With r2SCAN+rVV10, we obtain for hexagonal Ba₂RhCu (#194) an imaginary part of the interband dielectric function at 3 eV of 7.4 and an imaginary part of the interband dielectric function at 5 eV of 3.1. Calculations on Nb2AuC (R-3m) with DFT-r2SCAN yield an imaginary part of the interband dielectric function at 3 eV of 20 and an imaginary part of the interband dielectric function at 5 eV of 11. With DFT-r2SCAN, we obtain for tetragonal Ba₂CaMg₃ (#123) an imaginary part of the interband dielectric function at 3 eV of 5.5 and an imaginary part of the interband dielectric function at 5 eV of 2.3. Calculations on Y5Ni2Sb (I4/mcm) with DFT-r2SCAN yield an imaginary part of the interband dielectric function at 0.5 eV of 73, an imaginary part of the interband dielectric function at 0.75 eV of 45, an imaginary part of the interband dielectric function at 1 eV of 33, an imaginary part of the interband dielectric function at 1.25 eV of 27, an imaginary part of the interband dielectric function at 1.5 eV of 20 and an imaginary part of the interband dielectric function at 2 eV of 16. With DFT-r2SCAN, we obtain for orthorhombic Ca₃Ag₃P (#63) an imaginary part of the interband dielectric function at 0.5 eV of 25, an imaginary part of the interband dielectric function at 0.75 eV of 27, an imaginary part of the interband dielectric function at 1 eV of 22, an imaginary part of the interband dielectric function at 1.25 eV of 18, an imaginary part of the interband dielectric function at 1.5 eV of 15 and an imaginary part of the interband dielectric function at 2 eV of 14. With DFT-r2SCAN, we obtain for monoclinic MgHf₄S₈ (#12) an imaginary part of the interband dielectric function at 3 eV of 10 and an imaginary part of the interband dielectric function at 5 eV of 3.4. Calculations on tetragonal Pt₆ZnIn (#123) with DFT-r2SCAN yield an imaginary part of the interband dielectric function at 3 eV of 14 and an imaginary part of the interband dielectric function at 5 eV of 6.1. Calculations on CaMgIr (P-62m) with DFT-r2SCAN yield an imaginary part of the interband dielectric function at 3 eV of 13 and an imaginary part of the interband dielectric function at 5 eV of 2.7. Calculations on monoclinic CaAgSn₂Se₄ (#10) with r2SCAN+rVV10 yield an imaginary part of the interband dielectric function at 3 eV of 13 and an imaginary part of the interband dielectric function at 5 eV of 11. Calculations on YPtSi2 (Immm) with DFT-r2SCAN yield an imaginary part of the interband dielectric function at 3 eV of 13 and an imaginary part of the interband dielectric function at 5 eV of 10. With DFT-r2SCAN, we obtain for orthorhombic La₂Au₄Al₃ (#64) an imaginary part of the interband dielectric function at 3 eV of 8.8 and an imaginary part of the interband dielectric function at 5 eV of 7.3. With DFT-r2SCAN, we obtain for orthorhombic Au₃Zn₂ (#43) an imaginary part of the interband dielectric function at 3 eV of 9.3 and an imaginary part of the interband dielectric function at 5 eV of 4.0. With DFT-r2SCAN, we obtain for monoclinic Ir₂Ga (#10) an imaginary part of the interband dielectric function at 0.5 eV of 47, an imaginary part of the interband dielectric function at 0.75 eV of 39, an imaginary part of the interband dielectric function at 1 eV of 33, an imaginary part of the interband dielectric function at 1.25 eV of 33, an imaginary part of the interband dielectric function at 1.5 eV of 30 and an imaginary part of the interband dielectric function at 2 eV of 26. Calculations on cubic Ca₄MgPt (#216) with DFT-r2SCAN yield an imaginary part of the interband dielectric function at 3 eV of 3.2 and an imaginary part of the interband dielectric function at 5 eV of 3.3. With DFT-r2SCAN, we obtain for Ba3RuO7 (P4/mbm) an imaginary part of the interband dielectric function at 3 eV of 1.8 and an imaginary part of the interband dielectric function at 5 eV of 0.29. Calculations on orthorhombic LaAg₂Al (#62) with DFT-r2SCAN yield an imaginary part of the interband dielectric function at 3 eV of 9.2 and an imaginary part of the interband dielectric function at 5 eV of 6.6. Calculations on tetragonal Hf₃Zn₂Al (#123) with DFT-r2SCAN yield an imaginary part of the interband dielectric function at 0.5 eV of 61, an imaginary part of the interband dielectric function at 0.75 eV of 42, an imaginary part of the interband dielectric function at 1 eV of 36, an imaginary part of the interband dielectric function at 1.25 eV of 28, an imaginary part of the interband dielectric function at 1.5 eV of 24 and an imaginary part of the interband dielectric function at 2 eV of 20. With DFT-r2SCAN, we obtain for orthorhombic Y₃Au₄Ga₄ (#71) an imaginary part of the interband dielectric function at 3 eV of 11 and an imaginary part of the interband dielectric function at 5 eV of 6.7. Calculations on orthorhombic Ba₂Ni₂Ag (#71) with DFT-r2SCAN yield an imaginary part of the interband dielectric function at 3 eV of 9.8 and an imaginary part of the interband dielectric function at 5 eV of 4.4. Calculations on orthorhombic AuZn₃ (#59) with DFT-r2SCAN yield an imaginary part of the interband dielectric function at 3 eV of 15 and an imaginary part of the interband dielectric function at 5 eV of 2.9. With DFT-r2SCAN, we obtain for tetragonal Nb₂WCo₉ (#123) an imaginary part of the interband dielectric function at 3 eV of 28 and an imaginary part of the interband dielectric function at 5 eV of 7.7. Calculations on trigonal Y₂Ga₇ (#164) with DFT-r2SCAN yield an imaginary part of the interband dielectric function at 0.5 eV of 106, an imaginary part of the interband dielectric function at 0.75 eV of 77, an imaginary part of the interband dielectric function at 1 eV of 55, an imaginary part of the interband dielectric function at 1.25 eV of 50, an imaginary part of the interband dielectric function at 1.5 eV of 37 and an imaginary part of the interband dielectric function at 2 eV of 30. Calculations on tetragonal Ba₂RhAuGe (#129) with DFT-r2SCAN yield an imaginary part of the interband dielectric function at 3 eV of 4.7 and an imaginary part of the interband dielectric function at 5 eV of 6.0. Calculations on Y2CuAl7 (P4mm) with DFT-r2SCAN yield an imaginary part of the interband dielectric function at 3 eV of 22 and an imaginary part of the interband dielectric function at 5 eV of 6.1.